trigonal RuSi2O6 (space group P-31m) by r2SCAN meta-GGA → mean atomic volume 8.7 Å3/atom
cubic SrFe6WO13 (space group Fm-3) by r2SCAN+U → mean atomic volume 12.4 Å3/atom
pentlandite Co9S8 by derived from r2SCAN and from the RPA on formation and cohesion (on r2SCAN's orbitals) → ΔEf(RPA) − ΔEf(DFT) 0.04 eV/atom
orthorhombic CuCr3S5 (space group Pna21) by r2SCAN meta-GGA (remark: the magnetic order is undecided) → maximum local moment m_max 2.78 μB, magnetization 0.46 T, FM stabilisation energy against the most favourable competing order -15 meV per magnetic atom
tetragonal CuPtS2 (space group P42/m) by r2SCAN+rVV10 (remark: the magnetic order is undecided) → maximum local moment m_max 0.20 μB, magnetization 0.00 T, Fermi-level spin polarization magnitude 0.00 %, FM stabilisation energy against the most favourable competing order -1 meV per magnetic atom
Mn3Co6Ge2P (space group Immm) by r2SCAN meta-GGA → K0 219 GPa
tetragonal Nb5Ge3 (space group I4/mcm) by r2SCAN meta-GGA → shear modulus G 102 GPa, E 260 GPa
tetragonal CsKCu4F12 (space group I-4m2) by HSE06 hybrid DFT → average altermagnetic spin splitting (HSE06) 0.331 eV
hexagonal YCo2Cu3 (space group P6/mmm) by DFT (PBEsol) → mean atomic volume 13.6 Å3/atom
trigonal Hf2GeO6 (space group P321) by r2SCAN+U → mean atomic volume 11.3 Å3/atom
monoclinic LiB3O5 (space group P21) by GW (G0W0@r2SCAN) → computed Eg 11.68 eV; vs measured: LiB3O5 (Pna21): band gap = 7.75 eV (298 K, direct)
Cu2ZnI4 (space group I-42m) by r2SCAN meta-GGA → magnetic moment 0.00 μB/atom
orthorhombic ZnBeTe2 (space group Pca21) by r2SCAN+rVV10 → magnetic moment 0.00 μB/atom
monoclinic InRuO4 (space group P21/c) by r2SCAN meta-GGA → magnetic moment 0.00 μB/atom
tetragonal KNbMoO6 (100) (space group P4bm) by DFT (PBEsol) → specific surface energy 0.57 J m-2
NaSrNbVO6 (space group I4122) by r2SCAN meta-GGA → maximum local moment m_max 0.95 μB, magnetization 0.10 T, Fermi-level spin polarization magnitude 100 %, FM stabilisation energy against the most favourable competing order 6 meV per magnetic atom